Simulation summary

1. CsMnO4 [I41/amd]: PBE magnetization M 0.00 μB/atom
2. K2FeO3 [C2/c]: r2SCAN+U magnetization M 0.00 μB/atom
3. CrOsF8 [#12]: r2SCAN+U magnetization M 0.00 μB/atom
4. Ba7Co2O10 [#139]: r2SCAN magnetization M 0.00 μB/atom